DFT results

initially bare Si(100), with buckled dimers (p(2×2)), after adsorbing 10.2 F per nm² (1.18 nm² cell) was studied in r²SCAN+rVV10 (remark: a rebuilt layer, which a real surface needn't reach), where its average Bader charge on added F atoms coordinated to 1 Si equals -0.87 e and its average F–Si distance for added F with 1 bonded Si neighbours equals 1.592 Å.
an originally bare rutile-type SnO2(110) slab with 0.8 O nm⁻² removed and 2 Cl added in place of each (1.29 nm² surface cell) was studied in r²SCAN+rVV10 (remark: sensitive to the slab's thickness), where its average Bader charge on added Cl atoms coordinated to 1 Sn equals -0.58 e and its average Cl–Sn distance for added Cl with 1 bonded Sn neighbours equals 2.349 Å.
Within r²SCAN+rVV10, GaN(0001) with 75% of the surface Ga atoms terminated by OH and 25% by H2O, after adsorption of 1.0 HCl/nm² (1.05 nm² surface cell) (remark: the polar slab has an unscreened field; the starting surface has a lower form) is found to have an average Bader charge on added Cl atoms coordinated to 1 Ga of -0.64 e and an average Cl–Ga distance for added Cl with 1 bonded Ga neighbours of 2.207 Å.
Within r²SCAN+rVV10, initially bare Al(110), after adsorbing 17.8 S per nm² (0.90 nm² cell) (remark: a rebuilt layer, which a real surface needn't reach) is found to have a Bader charge averaged over added sulfur atoms that each bind 3 Al and sit over 0.6 Å below one or more of those of -1.63 e and a mean sulfur–aluminum bond length for added sulfur that is 3-fold coordinated by aluminum and sits over 0.6 Å below at least one of those atoms of 2.328 Å.